## gas-phase reaction ReF6 + NH3 → ReF5(NH2) + HF
PBE0-D3(BJ) results
remark: not checked against measurements; spin-orbit coupling is treated only roughly; the barrier from the reactants' complex may be much higher
one-step enthalpic barrier at 298 K, measured from the isolated reactants: 60.4 kJ/mol
single-step activation entropy from isolated reactants at T = 298 K, p = 1 bar: -153 J/(mol K)

## homogeneous gas reaction in which Ga(CH3)3 and SiCl4 swap ligands to yield Ga(CH3)2Cl and SiCl3CH3
PBE0-D3(BJ)//ωB97X-D3(BJ) results
remark: not checked against measurements
singlet TS enthalpy relative to isolated reactants (T = 298 K): 95.0 kJ/mol

## homogeneous gas reaction in which Hf(CH3O)4 and Si2H6 swap ligands to yield HfH(CH3O)3 and CH3OSiH2SiH3
r2SCAN-D4//ωB97X-D3(BJ) results
remark: not checked against measurements; the saddle lies below the separated products
singlet TS enthalpy relative to isolated reactants (T = 298 K): 31.4 kJ/mol

## gas-phase reaction GaCl2(NHtBu) → GaCl2(NH2) + Me2C=CH2
PBE0-D3(BJ) results
remark: not checked against measurements
one-step enthalpy of the transition state relative to the reactants at 298 K: 277.8 kJ/mol
single-step entropy of the transition state relative to the reactants at 298 K and 1 bar: 6 J/(mol K)